Formula; Space group; Case; Functional; Remark; Result
Si2CN4 (silicon carbodiimide nitride); No. 41; point defect Ag_Si; DFT-r2SCAN; -; "Q_Bader(Ag), q = +2 0.66 e; Q_Bader(Ag), q = +1 0.61 e; Q_Bader(Ag), q = -2 0.82 e; Q_Bader(Ag), q = -3 0.55 e"
Pb2ZrTiO6 (PZT 50/50); No. 160; point defect Ag_Zr; DFT-r2SCAN; this charge state isn't settled; Q_Bader(Ag), q = -1 1.22 e